DFT results

At the GLLB-SC level, BaPbTe2 (R-3m) shows an average electron effective mass of 0.25 m_e.

According to PET-OMat-S (machine-learned potential), WFe2Ni (I4/mmm) has a second-order elastic constant C44 of 124.8 GPa, a VRH Poisson's ratio of 0.292, a longitudinal sound velocity v_l (polycrystalline) of 4.948 km/s, a polycrystalline transverse sound velocity of 2.681 km/s and a Debye temperature from elastic constants of 387.2 K.

According to SevenNet-0 (machine-learned potential), PRhF6 (R-3) has a second-order elastic constant C11 of 20.23 GPa, a second-order elastic constant C12 of 50.54 GPa, a second-order elastic constant C13 of 34.18 GPa, a second-order elastic constant C33 of 66.06 GPa and a second-order elastic constant C44 of -28.70 GPa.

At the DFT (LDA) level, Ti5VC3 (P31m) shows a N(E) within ~0.2 eV of E_F of 1.066 states/eV per atom.

According to optB88-vdW, Al4CN2O (I-42m) has a mean atomic volume of 11 Å³/atom.

At the DFT (r2SCAN) level, CsCaP (P4/nmm) shows a mean atomic volume of 35 Å³/atom.

According to DFT (LDA), ZrNiSb (P6_3mc) (on the lattice of TiNiSb) has a N(E) within ~0.2 eV of E_F of 0.473 states/eV per atom.

According to DFT (r2SCAN), AlGa2B2P5 (R3m) (at 1.5 GPa) has a unit-cell edge length a of 3.582 Å, a c-axis lattice parameter of 44.80 Å, a density ρ of 3.432 g/cm³, a ⟨d_NN⟩ of 2.124 Å and an Al-site bond length averaged over the 4 nearest neighbours of 2.290 Å.